Simulation summary

Crystal	Space group	Functional	Main peak of electron energy loss by TDDFT [eV]
KSCl<sub>6</sub>	No. 166	time-dependent LDA	23.4
Co2Ir7C	P-3m1	time-dependent r²SCAN	33.6
BaBeS<sub>2</sub>	No. 122	time-dependent LDA	23.5
NbIrB	No. 62	time-dependent LDA	25.4
Na<sub>3</sub>SrAu	No. 59	time-dependent LDA	5.9
Cs<sub>2</sub>LiVCl<sub>6</sub>	No. 225	time-dependent LDA	22.6
Cs<sub>2</sub>WCl<sub>6</sub>	No. 139	time-dependent LDA	22.8
CaGaAl	Pnma	time-dependent LDA	13.2
VBe4C3	R-3m	time-dependent LDA	24.4
CuAl2O4	Fd-3m	time-dependent r²SCAN	25.5
RbCl<sub>4</sub>	No. 141	time-dependent LDA	23.4
LuB<sub>2</sub>C	No. 166	time-dependent LDA	20.9
WTc<sub>3</sub>AlB<sub>4</sub>	No. 44	time-dependent LDA	26.3
W<sub>2</sub>B<sub>7</sub>	No. 164	time-dependent LDA	26.3
LiMg<sub>2</sub>AlS<sub>4</sub>	No. 65	time-dependent LDA	18.1
PaCl<sub>4</sub>	No. 141	time-dependent LDA	24.7
CaHfRh<sub>4</sub>Si<sub>4</sub>	No. 123	time-dependent LDA	20.5
TaV4C5	I4/m	time-dependent LDA	26.0
OsRhIr<sub>6</sub>	No. 225	time-dependent LDA	33.1
RbLiS	No. 62	time-dependent r²SCAN	21.6
BaHCl	No. 129	time-dependent LDA	24.5
Mo2ReAlSi5	Fmm2	time-dependent LDA	21.5
LiRaBr<sub>3</sub>	No. 221	time-dependent r²SCAN	22.3
W<sub>2</sub>ReOs<sub>4</sub>BeB<sub>2</sub>	No. 127	time-dependent r²SCAN	28.4